First-principles data

Formula; Case; Functional; Remark; Mean Bader charge (added I bonded to 1 Si) [e]; Mean I-Si bond length (added I bonded to 1 Si) [Å]
Si(110), H-capped at every top Si atom, with I in place of 7.2 H per nm²; 1.25 nm² surface cell; r2SCAN+rVV10; a rebuilt layer, which a real surface needn't reach; -0.51; 2.454